cubic Pu₂C₃ in I-43d, No. 220 by DFT (r2SCAN) => elastic modulus c11 218 GPa, elastic modulus c12 63.5 GPa, elastic modulus c44 81.1 GPa